Calculated properties

| Compound | Symmetry | System | Functional | Remark | Result |
|---|---|---|---|---|---|
| MgFeAlO4 | Imma, #74 | neutral Fe antisite on the Mg site (FeMg), 28-atom supercell | GGA-PBEsol | - | calculated occupied-unoccupied gap 0.180 eV |
| PbSnSe2 | P-1, #2 | - | HSE | - | calculated occupied-unoccupied gap 0.172 eV |
| NaSnGaF6 | P312, #149 | neutral F self-interstitial (F_i), 27-atom supercell | DD-RSH-CAM | - | calculated occupied-unoccupied gap 4.178 eV; net μ_spin per cell 1 μ_B; maximum spin magnetic moment on a single atom 0.244 μ_B |
| Na3Ca3InP4 | P63mc, #186 | Sr on the Na site (SrNa), 1/12 substitution | HSE | - | calculated occupied-unoccupied gap 0.000 eV |
| VGeO4 | I-4 | neutral O vacancy, 30-atom cell | HSE | - | calculated occupied-unoccupied gap 1.250 eV; net μ_spin per cell 5 μ_B; maximum spin magnetic moment on a single atom 0.885 μ_B |
| ordered InTe0.375Se0.375S0.25 | Pm, #6 | neutral S antisite on the In site (SIn) (site 8 of 8), 32-atom supercell | DD-r2SCANH | - | calculated occupied-unoccupied gap 0.773 eV; net μ_spin per cell 1 μ_B; maximum spin magnetic moment on a single atom 0.469 μ_B |
| CaAgBi | Cmc21, #36 | - | HSE | - | calculated occupied-unoccupied gap 0.122 eV |
| Si-III | - | Ir at a substitutional site (IrSi), 1/64 substitution | GGA-PBEsol | - | calculated occupied-unoccupied gap 0.000 eV |
| tetragonal PbTiO3 | P4mm | Ru substituting for Ti, 1 in 8 | optB86b-vdW | - | calculated occupied-unoccupied gap 0.253 eV |
| 1T-HfS2 | - | Er on the Hf site (ErHf), 1/9 substitution | HSE06+D3(BJ) | - | calculated occupied-unoccupied gap 0.000 eV |
| Rb2SiS3 | C2/m, #12 | B on the Si site (BSi), 1/6 substitution | r2SCAN+D3(BJ)-ATM | - | calculated occupied-unoccupied gap 1.007 eV |
| WMo2S3Se3 | P3m1 | V substituting for Mo (next to 3 S and 3 Se), 1 in 8 | r2SCAN+rVV10 | - | calculated occupied-unoccupied gap 0.000 eV |
| Ba3SiI2 | Fddd, #70 | Sn on the Si site (SnSi), 1/4 substitution | GGA-PBEsol | - | calculated occupied-unoccupied gap 0.069 eV |
| MnTeMoO6 | - | N on the O site (NO) (3-fold site) in a sheet, 1/24 substitution | HSE03 | not the ground state | calculated occupied-unoccupied gap 1.069 eV; net μ_spin per cell 19 μ_B; maximum spin magnetic moment on a single atom 4.348 μ_B |
| Pb3O4 | P42/mbc | As substituting for O (site 2 of 2), 1 in 16 | GGA-PBEsol | - | calculated occupied-unoccupied gap 0.000 eV |
| Zr2Sn3S5Se5 | P3m1, #156 | I on the Se site (ISe) (site 5 of 5), 1/15 substitution | DFT-LDA | - | calculated occupied-unoccupied gap 0.000 eV |
| CsTaP2O8 | C2/m, #12 | neutral P self-interstitial (P_i), 48-atom supercell | HSE | - | calculated occupied-unoccupied gap 2.032 eV; net μ_spin per cell 1 μ_B; maximum spin magnetic moment on a single atom 0.212 μ_B |
| Li2Sn2Se3 | P-1, #2 | Na on the Li site (NaLi), 1/10 substitution | OFR2 | - | calculated occupied-unoccupied gap 0.181 eV |
| Sn3GeSi2 | I-4m2, #119 | neutral Ge vacancy (VGe), 30-atom supercell | DFT-LDA | - | calculated occupied-unoccupied gap 0.000 eV |
| TiSi2-type RuAl2 | - | - | vdW-DF3-opt2 | - | calculated occupied-unoccupied gap 0.074 eV |
| Zr2TiS2Se4 | P3m1, #156 | Ta on the Zr site (TaZr) (next to 6 Se), 1/8 substitution | rev-vdW-DF2 | - | calculated occupied-unoccupied gap 0.000 eV |
| BaAu2GeTe4 | I222 | Sn substituting for Ge, 1 in 4 | GGA-PBEsol | - | calculated occupied-unoccupied gap 0.000 eV; calculated largest eigenvalue gap in the neighborhood of the Fermi level 0.285 eV |
| scheelite-type CaMoO4 | I41/a | Co substituting for Ca, 10% Co | GGA-PBEsol | - | calculated occupied-unoccupied gap 0.571 eV |
| Pb4O7Br | P1, #1 | middle impurity pair | DFT-LDA | - | calculated occupied-unoccupied gap 0.000 eV |
| popovite (Cu5As2O10) | - | neutral Cu vacancy (VCu) (site 3 of 3), 34-atom supercell | r²SCAN | - | calculated occupied-unoccupied gap 0.164 eV |
| Cs2SiF6 | Fm-3m, #225 | Sb on the Si site (SbSi), 1/4 substitution | DFT-LDA | - | calculated occupied-unoccupied gap 0.422 eV |
| beta-InSe | P63/mmc, #194 | W on the Se site (WSe), 1/16 substitution | rVV10 | - | calculated occupied-unoccupied gap 0.000 eV |
| BaHgSnS4 | Ama2, #40 | K on the Ba site (KBa), 1/4 substitution | HSE | doubtful: a missing or small moment may come from starting with too little spin, or none | calculated occupied-unoccupied gap 0.000 eV |
| C40 CrSi2 | P6222, #180 | Cd on the Si site (CdSi), 4.17% Cd doping | HSE03 | - | calculated occupied-unoccupied gap 0.186 eV; net μ_spin per cell 2 μ_B; maximum spin magnetic moment on a single atom 1.584 μ_B |
| ordered Ga0.25Al0.75P0.75Sb0.25 | P3m1, #156 | Sn on the Ga site (SnGa), 1/4 substitution | r2SCAN+rVV10 | - | calculated occupied-unoccupied gap 0.000 eV |
| Rb2AgAuH6 | I4/mmm, #139 | Pb on the Au site (PbAu), 1/4 substitution | mBJ | - | calculated occupied-unoccupied gap 0.000 eV |
| In4Ga3P2As5 | R3m, #160 | neutral As vacancy (VAs) (site 1 of 5), 42-atom supercell | PBEsol0 | doubtful | calculated occupied-unoccupied gap 0.000 eV; net μ_spin per cell 0.500 μ_B; maximum spin magnetic moment on a single atom 0.076 μ_B |